Simulation summary

At the PBEsol ΔSCF on r2SCAN+rVV10 geometries level, a surface Ta atom (bonded to 5 N, and to Cl of the adsorbate; 0.7 Å below the adsorbate-free surface's top heavy atom; one of 2 alike) beside intact adsorbed WCl5 on distorted, bare (100) slab of cubic TaN (0.65 nm⁻² coverage) (remark: its lab check passed, but had no case like this; the thin slab distorts; the surface is metastable, as it has a lower form; the slab is probably too thin, so it may be 0.4 eV off) shows a tantalum 4f7/2 core-electron binding energy shift (ΔCEBE) from the same level in the substrate of -0.04 eV. According to G0W0@ωB97X-D3(BJ)//ωB97X-D3(BJ), gaseous PtOBr2 (name: dibromooxoplatinum) (remark: not checked against measurements; a ground state's spin is unsure) has a binding energy of occupied level 1, counted from the highest, with levels of like energy grouped of 10.0 eV, a binding energy of occupied level 2, counted from the highest, with levels of like energy grouped of 10.0 eV, a binding energy of occupied level 3, counted from the highest, with levels of like energy grouped of 10.2 eV, a binding energy of occupied level 4, counted from the highest, with levels of like energy grouped of 10.8 eV, a binding energy of occupied level 5, counted from the highest, with levels of like energy grouped of 11.0 eV and a binding energy of occupied level 6, counted from the highest, with levels of like energy grouped of 11.3 eV. At the harmonic transition-state theory on rev-vdW-DF2 level, the reaction Hf(CpH)(NH2)* → Hf(CpH)* + NH2* on Hf/N-terminated HfN(100) (remark: this method missed its lab check on barriers) shows a lg(k_fwd/s⁻¹) at 200 °C of -0.1, a lg(k_fwd/s⁻¹) at 300 °C of 2.1, a lg(k_fwd/s⁻¹) at 400 °C of 3.7 and a base-10 logarithm of the per-site reverse rate constant in s⁻¹ at 300 °C and unit coverages of 11.4. At the r2SCAN on HSE06 geometries level, a defect pair of Hf-site Sc and Hf-site Si in baddeleyite-type HfO2 (charge 0, spin 1/2, about C1 symmetry, nucleus: Hf with 7 O at 2.03 to 2.25 Å, 2.21 Å from the atom with the most spin) (remark: a lower, rearranged state exists; the isotropic part lacks core polarization) shows an isotropic component of the ¹⁷⁷Hf hyperfine tensor of -19.8 MHz and a dipolar ¹⁷⁷Hf hyperfine coupling constant T (A∥ = a_iso + 2T) of -0.64 MHz. At the r²SCAN level, P42/nmc tetragonal Hf0.5Zr0.5O2 containing 6.25% yttrium and 6.25% phosphorus on the metal sites (zero pressure, one Hf14Zr14Y2P2O64 SQS) (remark: the same calculation in r2SCAN+rVV10 missed its lab check; the tetragonal cell is distorted, and is tetragonal only on average) shows an E − E_Pca2_1 of -97.5 meV per formula unit. According to HSE06 on r2SCAN+rVV10 geometries, zirconium substituting for zinc at the 180-degree domain wall on (21-30) in wurtzite ZnO (IDB* domain wall, kink-to-kink distance 2½ cells, step carried by the kinks already present, charge state q = +2, planar defect density of 1 per 89 Å² of wall) (remark: not checked against measurements) has a barrier to domain-wall motion in the defect-free reference, same wall area of 0.486 eV. According to PBE0-D3(BJ)/SMD//B3LYP-D4, the aqueous oxidation of the Ge-Ge bond of Ge(OH)F2-GeH3 (a cluster model of germanium) by HO2⁻ (3 further explicit waters, etchant at 1 mol/L, multistep oxidation) (remark: this method missed its lab check; the change with temperature is unreliable; B3LYP-D4 and ωB97M-V disagree, so the saddle may be misplaced; ωB97M-V's barriers for Ge and SiGe are far above those from measured etch rates) has a log₁₀(k_TST/s⁻¹) per bond (80 °C, [etchant] = 1 M) of 1.3. At the HSE06 ΔSCF on r2SCAN geometries level, an O atom (neighbours Ga at 1.89 Å (which has 4 O), In at 2.25 Å (6 O), In at 2.26 Å (6 O), In at 2.36 Å (6 O)) in amorphous In-Ga-O with In:Ga = 2:1 (defect-free, melt-quenched sample 8) (remark: not checked against measurements; a learned potential made the glass) shows an oxygen 1s core-level binding energy minus its mean value in the film without defects of 0.01 eV. At the ωB97X-D3(BJ) level, the reactant complex of the gas-phase protolysis Mo((CH3)3CN)2Cl2 + N2H4 → Mo((CH3)3CN)2(NH2NH)Cl + HCl (multiplicity = 1) shows an entropy minus the summed entropies of the isolated reactants, all at 1 bar and 298 K of -173.3 J/(mol K) and a q_Hirshfeld (first reactant fragment) of -0.18 e. According to optB88-vdW//rev-vdW-DF2, the reaction Rh(MeCp)(chd)* → Rh(MeCp)* + chd* on Rh(211) precovered with 7.9 NH per nm² (1.78 nm² cell, chd: 1,3-cyclohexadiene) (remark: the same calculation in rev-vdW-DF2 missed its lab check on clean surfaces' barriers; DFT didn't follow the whole path) has a reaction barrier measured from the adsorbed reactant of 1.59 eV and an E_TS relative to the gas-phase reactant of 0.37 eV. At the HSE06-D3(BJ)//r2SCAN+rVV10 with a CCSD(T) cluster correction level, the reaction P(SiH3)3(g) + Cl* → P(SiH3)2* + SiH3Cl(g) (exchange with a surface group; the two bonds swap partners) at a surface Si atom on chlorine-covered Si(001) with a (2×1) reconstruction (periodic cell with a 2.36 nm² cross section) (remark: not checked against measurements; includes a rearrangement after desorption) shows an overall barrier for reaction and desorption, taken as the largest uphill energy difference from any earlier to any later state of 1.37 eV. At the GGA-PBEsol level, Lu-doped polar orthorhombic Hf0.5Zr0.5O2 (Pca2₁) with Lu on 6.25% of cation sites and charge-compensating vacancies on 1.56% of O sites (epitaxial constraint: polar phase (111), biaxial strain 0%, orientation of lowest energy for this phase, 1 SQS, Hf15Zr15Lu2O63) (remark: not checked against measurements) shows a min(a_pc, b_pc, c_pc) of 5.045 Å, an intermediate pseudocubic lattice parameter of 5.086 Å and a pseudocubic long-axis length of 5.242 Å.